{"compound": "Sc4Ag2ZnCd", "space_group": "C2/m", "method": "r²SCAN", "mean distance from Zn to its 14 nearest neighbours [Å]": 3.164, "mean distance from Cd to its 14 nearest neighbours [Å]": 3.165}